| Crystal | System | Functional | Remark | Result |
|---|---|---|---|---|
| amorphous ternary oxide containing indium and gallium in a mole ratio of 1 to 5 | O atom (bonded to 1 In and 2 Ga; 2.98 Å from the defect) at an O vacancy (charge 0; the missing O was bonded to 1 In and 3 Ga; nearest metals Ga at 1.3 Å, In at 2.2 Å, Ga at 2.4 Å, Ga at 3.0 Å and In at 3.5 Å) | HSE06 on r2SCAN geometries | such values missed their lab check; a learned potential made the glass | C_Q (e²qQ/h) of ¹⁷O 4.67 MHz |
| amorphous In-Ga-Zn oxide (In:Ga:Zn = 3:2:1) | O atom (bonded to 1 In and 2 Ga at 1.86 to 2.07 Å), defect-free, quenched sample 2 | HSE06 on r2SCAN geometries | such values missed their lab check; a learned potential made the glass | C_Q (e²qQ/h) of ¹⁷O 6.52 MHz |
| amorphous InGaZnO4 of low density (4.75 g/cm³) | O atom (bonded to 2 In, 1 Ga and 1 Zn; 3.52 Å from the defect) at interstitial H (charge +1; as a hydroxyl; nearest metals Ga at 2.5 Å, In at 2.8 Å, In at 2.9 Å, In at 3.0 Å and In at 3.0 Å) | LAK on r2SCAN geometries | such values missed their lab check; a learned potential made the glass; includes a lasting rearrangement of the glass | C_Q (e²qQ/h) of ¹⁷O -1.08 MHz |
| amorphous phase of In-Ga-Zn-O with 5:1:3 cation stoichiometry | O atom (bonded to 3 In and 1 Zn at 2.06 to 2.46 Å), defect-free, quenched sample 3 | DFT (r2SCAN) | such values missed their lab check; a learned potential made the glass | C_Q (e²qQ/h) of ¹⁷O 3.42 MHz; quadrupole asymmetry parameter η 0.66 |
| amorphous phase of In-Ga-Zn-O with 5:1:6 cation stoichiometry | O atom (bonded to 3 In and 1 Zn; 3.71 Å from the defect) at an O vacancy (charge +2; the missing O was bonded to 3 In; nearest metals In at 2.3 Å, In at 2.5 Å, In at 3.0 Å, In at 3.2 Å and In at 3.3 Å) | DFT (r2SCAN) | such values missed their lab check; a learned potential made the glass; includes a lasting rearrangement of the glass | C_Q (e²qQ/h) of ¹⁷O -1.33 MHz; quadrupole asymmetry parameter η 0.88 |
| amorphous ternary oxide containing indium and gallium in a mole ratio of 3 to 1 | O atom (bonded to 4 In; 3.74 Å from the defect) at interstitial H (charge -1; as H on metal; nearest metals Ga at 1.7 Å, In at 1.7 Å, Ga at 2.6 Å, In at 2.9 Å and In at 3.4 Å) | LAK on r2SCAN geometries | such values missed their lab check; a learned potential made the glass; usually not the lowest form at this charge; includes a lasting rearrangement of the glass; the sign means little, as η is near 1 | C_Q (e²qQ/h) of ¹⁷O -1.43 MHz |
| amorphous phase of In-Ga-Zn-O with 4:2:3 cation stoichiometry | O atom (bonded to 1 In, 1 Ga and 1 Zn; 2.89 Å from the defect) at interstitial H (charge -1; as H on metal; nearest metals In at 1.9 Å, In at 1.9 Å, Zn at 3.5 Å, Zn at 3.5 Å and In at 3.6 Å) | LAK on r2SCAN geometries | such values missed their lab check; a learned potential made the glass; usually not the lowest form at this charge; includes a lasting rearrangement of the glass | C_Q (e²qQ/h) of ¹⁷O 3.14 MHz |
| amorphous ternary oxide containing indium and zinc in a mole ratio of 1 to 1 | O atom (bonded to 3 In and 1 Zn; 2.79 Å from the defect) at an O vacancy (charge 0; the missing O was bonded to 3 In and 1 Zn; nearest metals In at 2.0 Å, In at 2.4 Å, Zn at 2.6 Å, In at 2.8 Å and Zn at 3.4 Å) | HSE06 on r2SCAN geometries | such values missed their lab check; a learned potential made the glass | C_Q (e²qQ/h) of ¹⁷O -3.02 MHz |
| amorphous ternary oxide containing indium and gallium in a mole ratio of 1 to 1 | O atom (bonded to 1 In and 2 Ga; 3.98 Å from the defect) at an O vacancy holding one H (charge +1; as H on metal; the missing O was bonded to 3 In; nearest metals In at 2.0 Å, In at 2.1 Å, In at 2.5 Å, Ga at 3.2 Å and In at 3.5 Å) | LAK on r2SCAN geometries | such values missed their lab check; a learned potential made the glass | C_Q (e²qQ/h) of ¹⁷O 5.92 MHz |
| amorphous phase of In-Ga-Zn-O with 4:1:1 cation stoichiometry | O atom (bonded to 4 In; 2.48 Å from the defect) at an O vacancy (charge +2; the missing O was bonded to 3 In and 1 Ga; nearest metals Ga at 1.6 Å, In at 2.1 Å, In at 2.5 Å, In at 2.8 Å and In at 3.3 Å) | LAK on r2SCAN geometries | such values missed their lab check; a learned potential made the glass | C_Q (e²qQ/h) of ¹⁷O 2.34 MHz |
| amorphous In-Zn oxide (In:Zn = 2:1) | O atom (bonded to 4 In at 2.10 to 2.20 Å), defect-free, quenched sample 1 | r2SCAN with semicore states | such values missed their lab check; a learned potential made the glass | C_Q (e²qQ/h) of ¹⁷O -2.29 MHz |
| amorphous ternary oxide containing indium and zinc in a mole ratio of 1 to 5 | O atom (neighbours Zn at 1.97 Å (which has 3 O), Zn at 1.97 Å (4 O), Zn at 1.98 Å (4 O), In at 2.13 Å (5 O); 3.66 Å from the defect) at an O vacancy holding one H (charge +1; as H on metal; the missing O was bonded to 1 In and 3 Zn; nearest metals Zn at 1.9 Å, Zn at 2.0 Å, In at 2.4 Å, Zn at 2.8 Å and Zn at 3.1 Å) | HSE06 on r2SCAN geometries | such values missed their lab check; a learned potential made the glass | C_Q (e²qQ/h) of ¹⁷O -3.02 MHz; quadrupole asymmetry parameter η 0.46 |
| amorphous phase of In-Ga-Zn-O with 3:1:2 cation stoichiometry | O atom (bonded to 3 In and 1 Zn; 2.43 Å from the defect) at interstitial H (charge +1; as a hydroxyl; nearest metals In at 2.6 Å, In at 2.7 Å, In at 2.8 Å, Ga at 2.8 Å and In at 2.9 Å) | DFT (r2SCAN) | such values missed their lab check; a learned potential made the glass | C_Q (e²qQ/h) of ¹⁷O -2.71 MHz; quadrupole asymmetry parameter η 0.75 |
| amorphous phase of In-Ga-Zn-O with 2:1:2 cation stoichiometry | O atom (bonded to 2 Ga and 1 Zn at 1.85 to 1.99 Å), defect-free, quenched sample 3 | HSE06 on r2SCAN geometries | such values missed their lab check; a learned potential made the glass | C_Q (e²qQ/h) of ¹⁷O 3.91 MHz |
| amorphous phase of In-Ga-Zn-O with 2:1:1 cation stoichiometry | O atom (bonded to 1 In, 1 Ga and 1 Zn; 3.07 Å from the defect) at an O vacancy (charge +2; the missing O was bonded to 1 In and 2 Ga; nearest metals Ga at 2.3 Å, In at 2.5 Å, Ga at 2.6 Å, In at 3.1 Å and In at 3.6 Å) | HSE06 on r2SCAN geometries | such values missed their lab check; a learned potential made the glass | C_Q (e²qQ/h) of ¹⁷O 5.58 MHz |
| amorphous In-Ga-Zn oxide (In:Ga:Zn = 1:3:2) | O atom (bonded to 2 Ga and 1 Zn; 2.73 Å from the defect) at an O vacancy holding two H (charge 0; as two H on metals; the missing O was bonded to 2 Ga and 1 Zn; nearest metals Ga at 1.7 Å, Zn at 2.0 Å, Ga at 2.0 Å, Ga at 3.1 Å and In at 3.4 Å) | DFT (r2SCAN) | such values missed their lab check; a learned potential made the glass | C_Q (e²qQ/h) of ¹⁷O 4.68 MHz; quadrupole asymmetry parameter η 0.67 |
| amorphous phase of In-Ga-Zn-O with 1:1:2 cation stoichiometry | O atom (of a hydroxyl; neighbours Zn at 1.92 Å (which has 4 O), Zn at 2.01 Å (4 O), In at 2.45 Å (6 O); H at 0.988 Å; 0.99 Å from the defect) at interstitial H (charge +1; as a hydroxyl; nearest metals Zn at 2.3 Å, Zn at 2.5 Å, Ga at 2.5 Å, In at 2.9 Å and Ga at 3.0 Å) | LAK on r2SCAN geometries | such values missed their lab check; a learned potential made the glass | C_Q (e²qQ/h) of ¹⁷O -4.82 MHz; quadrupole asymmetry parameter η 0.52 |